Simulation summary

Calculations on an In atom (bonded to 6 O; 2.70 Å from the defect) at interstitial H (charge +1; as a hydroxyl; nearest metals In at 2.5 Å, In at 2.5 Å, In at 2.6 Å, In at 2.7 Å and In at 2.8 Å) in In2O3 in the amorphous phase with HSE06 on r2SCAN geometries (remark: such values missed their lab check, which had only other elements; a learned potential made the glass) yield a QCC C_Q for In-115 of 221 MHz.

Calculations on one P atom replacing one Al atom 4.0 Å under the Al-terminated (110) face of Al3Ti with rev-vdW-DF2 (remark: this method missed its lab check on pure metals) yield a ΔE for host + PH3(g) → host with P in place of one Al + 3/2 H2(g) + Al(s) of -1.05 eV.